Simulation summary

rhombohedral SnI2 (R-3m)
functional: RPA@r2SCAN
ΔEf: -0.67 eV/atom
observed: SnI2 (C2/m): formation enthalpy = -34.4 kcal/mol (298 K)

orthorhombic VAg (Pmma)
functional: DFT-r2SCAN
ΔEf: 0.44 eV/atom

rhombohedral Al5As3Sb2 (R3m)
functional: WC
remark: doubtful: it includes the strain energy of another functional's geometry
ΔEf: -0.30 eV/atom

rhombohedral Ta2V3Cr (R-3m)
functional: DFT-PBEsol
ΔEf: -0.16 eV/atom

AlYGaSn (Pmmm)
functional: DFT-PBEsol
ΔEf: -0.51 eV/atom

Cd4SeTe3 (Cmmm)
functional: DFT-PBEsol
ΔEf: -0.30 eV/atom

tetragonal Rh2PtIn (P4/mmm)
functional: DFT-PBEsol
ΔEf: -0.22 eV/atom

tetragonal LuMo2Si2 (I4/mmm)
functional: DFT-HSE06
ΔEf: -0.49 eV/atom

Sn2Zn2S3Se (P3m1)
functional: DFT-PBEsol
ΔEf: -0.45 eV/atom

rhombohedral PbTl2Se2O8 (R-3m)
functional: TM
ΔEf: -0.98 eV/atom

orthorhombic GaAl2As3 (Pmn2_1)
functional: DFT-PBEsol
ΔEf: -0.39 eV/atom

tetragonal AgIn2Au (I4mm)
functional: PET-OMAD-S (machine-learned potential)
ΔEf: -0.08 eV/atom